Simulation summary

Q: What does PBEsol give for Pb5SnSe4S2 in P2/m?
A: The energy of mixing from Pb5SnS6 and Pb5SnSe6 in the P2/m structure is 9.272 meV/atom.